Calculated properties

DFT (r2SCAN) predicts that Ti2SnP [R3m] has an average volume of titanium atoms by Bader partitioning of 11.3 Å^3, an average volume of tin atoms by Bader partitioning of 28.2 Å^3 and an average volume of phosphorus atoms by Bader partitioning of 21.1 Å^3.
r²SCAN+rVV10 predicts that C6H20N3O8P [P21] has an average volume of carbon atoms by Bader partitioning of 8.5 Å^3, an average volume of hydrogen atoms by Bader partitioning of 3.3 Å^3, an average volume of phosphorus atoms by Bader partitioning of 2.8 Å^3, an average volume of oxygen atoms by Bader partitioning of 17.8 Å^3 and an average volume of nitrogen atoms by Bader partitioning of 14.4 Å^3.
r²SCAN+U predicts that RbNa2MoO4 [I-42m] has an average volume of rubidium atoms by Bader partitioning of 25.4 Å^3, an average volume of sodium atoms by Bader partitioning of 9.3 Å^3, an average volume of molybdenum atoms by Bader partitioning of 12.8 Å^3 and an average volume of oxygen atoms by Bader partitioning of 19.1 Å^3.
r²SCAN+rVV10 predicts that CsTb2Ag3Te5 [Cmcm] has an average volume of cesium atoms by Bader partitioning of 36.7 Å^3, an average volume of silver atoms by Bader partitioning of 22.9 Å^3, an average volume of terbium atoms by Bader partitioning of 18.3 Å^3 and an average volume of tellurium atoms by Bader partitioning of 39.6 Å^3.
r²SCAN+U predicts that SrFeRhO6 [P312] has an average volume of strontium atoms by Bader partitioning of 17.5 Å^3, an average volume of iron atoms by Bader partitioning of 6.3 Å^3, an average volume of rhodium atoms by Bader partitioning of 10.2 Å^3 and an average volume of oxygen atoms by Bader partitioning of 14.0 Å^3.
DFT (r2SCAN) gives Sc3Zr2Ag3 [Immm] an average volume of scandium atoms by Bader partitioning of 12.6 Å^3, an average volume of zirconium atoms by Bader partitioning of 23.3 Å^3 and an average volume of silver atoms by Bader partitioning of 27.6 Å^3.
r²SCAN+rVV10 predicts that RbLiMnTe2 [I-4m2] has an average volume of rubidium atoms by Bader partitioning of 29.8 Å^3, an average volume of lithium atoms by Bader partitioning of 3.7 Å^3, an average volume of manganese atoms by Bader partitioning of 17.0 Å^3 and an average volume of tellurium atoms by Bader partitioning of 50.0 Å^3.
DFT (r2SCAN) gives La7Rh4Pd [Cm] an average volume of lanthanum atoms by Bader partitioning of 25.6 Å^3, an average volume of rhodium atoms by Bader partitioning of 31.8 Å^3 and an average volume of palladium atoms by Bader partitioning of 31.7 Å^3.